formula; space group; functional; theoretical lowest direct bandgap [eV]
SnGeSi2O8; P2/m; HSE06@PBE; 4.388